DFT results

With DFT (r2SCAN), we obtain for SmNi2B2 (C2/c) a crystal density of 7.75 g/cm³, a signed distance to the hull of all other phases (positive above) of -30 meV atom⁻¹ and a density of states at the Fermi level of 0.44 per eV per atom.
With VASP (PBE+U), we obtain for C-doped Al12Ga24N36 a transition level referenced to the VBM of 1.136 eV, a hole capture barrier of 0.326 eV, a log10 hole capture coefficient of -8.11 cm³/s and a photoluminescence (PL) transition energy of 2.42 eV.